Simulation summary

Calculations on amorphous In89Hf11 oxide with r²SCAN+rVV10 (remark: a learned potential made the glass) yield a density of 7.094 g/cm3, a Young's modulus E of 108 GPa, an average number of nearest neighbors per cation of 5.69, a mean nearest-neighbour bond distance of 2.150 angstrom and an energy of formation ΔE_f of -2.02 eV/atom.